According to DFT (r2SCAN), FeCoB (Ima2, orthorhombic) has a mass density of 7.86 g cm⁻³, a decomposition energy (negative if stable) of 22 meV atom⁻¹, a cohesive energy per atom of 5.43 eV per atom and a density of states at the Fermi level of 0.48 per eV per atom.